First-principles data

1. 4H-SiC (space group P63mc), interstitial C next to interstitial C, 4H polytype, charge +1, spin 1/2, about Cs symmetry, nucleus: Si with 5 C at 1.78 to 2.06 Å and 2 Si at 2.64 Å, 1.78 Å from the atom with the most spin: HSE06 hybrid DFT (remark: the isotropic part lacks core polarization) smallest-magnitude principal value of the ²⁹Si hyperfine tensor -39.9 MHz, ²⁹Si hyperfine parameter A2 (principal values ordered by magnitude) -42.0 MHz, largest-magnitude principal value of the ²⁹Si hyperfine tensor -85.8 MHz
2. Si, point defect Ru_i, charge 0, spin 1, about Td symmetry, nucleus: Si with 4 Si at 2.33 to 2.39 Å and 1 Ru at 2.44 Å, 2.44 Å from the atom with the most spin, mean of 4 alike: HSE06 hybrid DFT (remark: the isotropic part lacks core polarization) smallest-magnitude principal value of the ²⁹Si hyperfine tensor -0.01 MHz, ²⁹Si hyperfine parameter A2 (principal values ordered by magnitude) -12.2 MHz, largest-magnitude principal value of the ²⁹Si hyperfine tensor -12.2 MHz
3. β-Si3N4, (C_Si–V_Si) defect complex, charge 0, spin 1, about C1 symmetry, nucleus: Si with 4 N at 1.70 to 1.84 Å, 3.02 Å from the atom with the most spin: HSE06 hybrid DFT (remark: the ground state is unsure; the isotropic part lacks core polarization) smallest-magnitude principal value of the ²⁹Si hyperfine tensor 4.64 MHz, ²⁹Si hyperfine parameter A2 (principal values ordered by magnitude) 6.28 MHz, largest-magnitude principal value of the ²⁹Si hyperfine tensor 6.93 MHz
4. sinoite (Si2N2O), (C_N–V_O) defect complex, charge +2, spin 1/2, about C1 symmetry, nucleus: Si with 1 O at 1.62 Å, 2 N at 1.72 Å and 1 C at 1.81 Å, 1.81 Å from the atom with the most spin: HSE06 hybrid DFT (remark: the isotropic part lacks core polarization) smallest-magnitude principal value of the ²⁹Si hyperfine tensor 33.6 MHz, ²⁹Si hyperfine parameter A2 (principal values ordered by magnitude) 35.9 MHz, largest-magnitude principal value of the ²⁹Si hyperfine tensor 37.4 MHz
5. α-quartz SiO2 (space group No. 154), (C_O–Mg_Si) defect complex, charge 0, spin 1, about C1 symmetry, nucleus: Si with 3 O at 1.62 Å and 1 C at 1.84 Å, 1.84 Å from the atom with the most spin: HSE06 hybrid DFT (remark: the ground state is unsure; the isotropic part lacks core polarization) smallest-magnitude principal value of the ²⁹Si hyperfine tensor -12.0 MHz, ²⁹Si hyperfine parameter A2 (principal values ordered by magnitude) -18.9 MHz, largest-magnitude principal value of the ²⁹Si hyperfine tensor -25.9 MHz
6. zinc-blende Si0.5Ge0.5, (B_Si–V_Si) defect complex, an ordered alloy, charge -1, spin 1, about Cs symmetry, nucleus: Si with 4 Ge at 2.40 to 2.41 Å, 9.67 Å from the atom with the most spin, mean of 2 alike: HSE06 hybrid DFT (remark: the isotropic part lacks core polarization) smallest-magnitude principal value of the ²⁹Si hyperfine tensor -4.20 MHz, ²⁹Si hyperfine parameter A2 (principal values ordered by magnitude) -4.34 MHz, largest-magnitude principal value of the ²⁹Si hyperfine tensor -7.75 MHz